First-principles data

## Ba2Mg17 in R-3m
r2SCAN+rVV10 results
shear modulus: 23 GPa
Young's modulus: 55 GPa

## PtIn15Se16S8 in Cm
r2SCAN+rVV10 results
shear modulus: 7 GPa
Young's modulus: 19 GPa

## InCdSbTe in Pmm2
DFT (r2SCAN) results
shear modulus: 17 GPa
Young's modulus: 45 GPa

## La5Sb4S in R-3m
r2SCAN+rVV10 results
shear modulus: 35 GPa
Young's modulus: 88 GPa

## Ti2CoS4 in C2/m
DFT (r2SCAN) results
shear modulus: 60 GPa
Young's modulus: 146 GPa

## AlTi4C2 in Cmcm
DFT (r2SCAN) results
shear modulus: 116 GPa
Young's modulus: 283 GPa

## Au2Ga2Sb in P63/mmc
DFT (r2SCAN) results
shear modulus: 18 GPa
Young's modulus: 52 GPa

## AuY2S in Cmcm
DFT (r2SCAN) results
shear modulus: 39 GPa
Young's modulus: 103 GPa

## Mn6Ba7O19 in C2/m
DFT (r2SCAN) results
shear modulus: 60 GPa
Young's modulus: 154 GPa

## normal spinel magnesium orthostannate
DFT (r2SCAN) results
shear modulus: 73 GPa
Young's modulus: 190 GPa

## LaLi3As2 in P-3m1
r2SCAN+rVV10 results
shear modulus: 43 GPa
Young's modulus: 103 GPa

## SnCu3P7 in P2_1/m
DFT (r2SCAN) results
shear modulus: 53 GPa
Young's modulus: 123 GPa